Computed values

Crystal; System; Functional; Remark; ΔE_TS (vs. separated reactants) [eV]; Activation barrier relative to the adsorbed state [eV]; Transition-state energy difference between the inhibited and uninhibited surfaces (inhibited − uninhibited, each at its best site) [eV]; Adsorbed-product state energy with respect to the isolated reactants [eV]; Reaction energy from the separated reactants to the separated products [eV]
amorphous SiO2 with 4.1 OH per nm²; "reaction O-H* + MoCl5 → O-MoCl4* + HCl at a full inhibitor layer of pivalic acid (bound by tBuCOOH + OH* → C5H9O2* + H2O; 2.8 per nm²), less one molecule per cell,, 1.45 nm² cell"; r2SCAN+rVV10; "not checked against measurements; one patch of a glass that a learned potential made; the slab has a lower form"; 0.05; 1.10; 0.47; -0.36; -0.03